{"compound": "eta-Mn3N2", "system": "(101) facet, 10.9 Å film", "method": "DFT-r2SCAN", "remark": "not the ground state", "near-Fermi-level density of states (DOS, window half-width ≈ 0.2 eV) [states/eV per atom]": 0.555, "spin polarisation near the Fermi level [%]": 7.59, "highest spin moment of any atom [Bohr magnetons]": 3.688}
{"compound": "UAs", "space_group": "Fm-3m", "system": "Zn substituting for As, 1 in 16", "method": "DFT-r2SCAN", "near-Fermi-level density of states (DOS, window half-width ≈ 0.4 eV) [states/eV per atom]": 1.351, "spin polarisation near the Fermi level [%]": 61.61, "highest spin moment of any atom [Bohr magnetons]": 2.338}
{"compound": "GaSF", "system": "sheet", "method": "HISS", "remark": "doubtful", "electron affinity [eV]": 2.88}
{"compound": "Mg4Zn4S3O2SeTe2", "space_group": "Pmm2, No. 25", "method": "MACE-MPA-0 (machine-learned potential)", "ΔHf [eV/atom]": -1.08}